LDA predicts that SC16 GaAs in Pa-3 (remark: doubtful: it includes the strain energy of another functional's geometry) has an E_f of -0.2 eV atom⁻¹. In the lab, GaAs (zincblende, F-43m) shows a formation enthalpy of -74.1 kJ/mol (298.15 K).